| formula | symmetry | functional | result |
|---|---|---|---|
| Lu₃MgZrN₅ (4 0 3̄) surface | Cm | r2SCAN meta-GGA | E_surf 1.27 J/m^2 |
| Ba₃Sn₃Bi₄ | I4̄3d | r2SCAN meta-GGA | volume 37.7 Å^3/atom |